{"compound": "clean Mo(110) surface", "system": "Mo(CO)6 adsorbed on a full inhibitor layer of butylamine (bound by BuNH2 → C4H10N* + ½ H2; 5.9 per nm²), less one molecule per cell,, 1.54 nm² supercell, gas pressure 10 Pa", "method": "transition-state theory on r²SCAN+rVV10", "remark": "not checked against measurements; it binds more strongly between the inhibitors; its electronic state is in doubt; with estimated vibrations", "log₁₀ of the equilibrium fractional surface coverage of the undissociated molecule at 250 °C, reactions excluded": -8.2}
{"compound": "clean Ru(0001) surface", "system": "bis(2,4-dimethylpentadienyl)ruthenium adsorbed on a full inhibitor layer of aniline (bound by aniline → C6H6N* + ½ H2; 1.9 per nm²), less one molecule per cell,, 1.57 nm² supercell, gas pressure 10 Pa", "method": "transition-state theory on optB88-vdW//r²SCAN+rVV10", "remark": "not checked against measurements; with estimated vibrations", "log₁₀ of the equilibrium fractional surface coverage of the undissociated molecule at 250 °C, reactions excluded": 0.0}